{"compound": "Pd3PtNi6", "space_group": "Pm", "method": "DFT-PBEsol", "total magnetic moment per atom [μB per atom]": 0.54}